Computed values

Task: estimate the HSE06-D3(BJ)//r2SCAN+rVV10 result for the etch step (*O)Si(OH)3 + H2O(g) + H2O(g) → *OH + H2O(g) + Si(OH)4(g) (H2O breaking the last Si-O back bond, with a second H2O as the proton's relay; once the site has reacted with 2 H2O) on hydroxylated α-quartz SiO2(10-10) with 7.6 vicinal silanols nm⁻² (supercell cross-section 1.31 nm²) (remark: r2SCAN+rVV10 missed its lab check on barriers; a better way to the gas may need less; a higher saddle may lie on the way; other bonds change too).
Answer: overall reaction barrier, taken as the greatest climb from any state to a later one on the energy profile including desorption 2.31 eV

Task: estimate the ωB97M-V//r2SCAN+rVV10 result for the ligand transfer Cl* + Zn(CH3)2 → CH3* + ZnCl(CH3), which hands CH3 to a top Hf atom (originally bonded to 4 O and 3 Cl) on chlorinated m-HfO2(-111) with 9.2 Cl/nm² (1.31 nm^2 surface supercell) (remark: r2SCAN+rVV10 missed its lab check on barriers; includes the strain of a crowded layer; the product has a lower form).
Answer: effective barrier including desorption, defined as the largest rise from any state to a later state 1.92 eV